First-principles data

formula, space group, case, theory, longest distance from O to its first shell of neighbours [Å], change in volume [%]
C4H6O2S2, P-1, at 6 GPa, HSE06+D3, 1.233, -21.65